Simulation summary

GaN, Al_Ga-Cd_Ga, charge 0, spin 1/2, about Cs symmetry, nucleus: Ga with 4 N at 1.92 to 1.96 Å, 5.16 Å from the atom with the most spin, mean of 2 alike by HSE06 hybrid DFT (remark: the isotropic part lacks core polarization) => isotropic ⁶⁹Ga hyperfine coupling a -12.7 MHz, axial ⁶⁹Ga hyperfine coupling b (A∥ = a + 2b) 2.16 MHz